Simulation summary

LDA predicts that L12 Fe3Ga has a N(E) within ~0.4 eV of E_F of 0.834 states/eV per atom, a spin polarization near the Fermi level of -13.05 % and a max. atomic spin moment m_s of 2.215 Bohr magnetons. As measured, Fe3Ga (Fm-3m) has an ordered moment of 2.18 μB (for Fe, 298 K, site D).